DFT results

crystal	space group	case	method	remark	result	measured
In<sub>27</sub>AsP<sub>26</sub>	F-43m	-	r2SCAN+rVV10	-	volume 25.6 Å3/atom	-
inverse spinel Zn<sub>2</sub>SnO<sub>4</sub>	Imma	-	py-sc-fermi, on r2SCAN's energies with HSE06's band edges	-	electron chemical potential at 300 K measured from the top of the valence band 1.03 eV; log10 of the free hole concentration in cm⁻³ at 300 K 3.2; log10 of the dissolved acceptor concentration in cm⁻³ 19.2	-
Fe<sub>3</sub>CoGa (11-20)	R-3m	-	r2SCAN	-	γ<sub>surf</sub> 2.15 J m-2	-
Y11RuF36	P1	-	HSE06	-	calculated band gap E<sub>g</sub> 4.05 eV	-
wurtz-stannite Li<sub>2</sub>CdSnS<sub>4</sub> (010)	-	-	r2SCAN+rVV10	-	EA (semi-local DFT) 3.87 eV; ionisation energy I at the semilocal level 6.32 eV	-
La<sub>2</sub>NiSnO<sub>6</sub>	P2<sub>1</sub>/c	-	r2SCAN	-	formation enthalpy -2.71 eV per atom	-
CoAl<sub>2</sub>O<sub>4</sub>	Fd-3m	-	r2SCAN+U	-	crystallographic density D<sub>x</sub> 4.41 g/cc; E<sub>hull</sub> (compound itself excluded from the hull) -54 meV per atom	density 4.37 g/cm³ (293 K)
Tm<sub>4</sub>Ir<sub>7</sub>Ge<sub>6</sub>	Im-3m	-	r2SCAN	-	volume 16.8 Å3/atom	-
Mg3HgS4	I-42m	-	r2SCAN+rVV10	-	volume 23.2 Å3/atom	-
shandite-type Rh<sub>3</sub>Sn<sub>2</sub>S<sub>2</sub>	-	-	r2SCAN+rVV10	-	G-modulus 58 GPa; Young's modulus 151 GPa	-
NiGeTeO6	P42nm	(201) surface	r2SCAN+U	may be polar	γ<sub>surf</sub> 1.50 J m-2	-
Ti<sub>3</sub>Al<sub>7</sub>	Cmmm	-	r2SCAN	-	formation enthalpy -0.44 eV per atom	-